Simulation summary

| Compound | Symmetry | Method | Density [g/cm³] | Cohesive energy [eV/atom] |
|---|---|---|---|---|
| CmOI | #129 | r2SCAN+rVV10 | 8.77 | 5.69 |